Simulation summary

Y2Ca3Si3O12 in Ia-3d, T = 600 K by DFT (r2SCAN) → cutoff frequency for 50% of the phonon heat transport in 100 nm grains 74 1/cm, cutoff frequency for 90% of the phonon heat transport in 100 nm grains 334 1/cm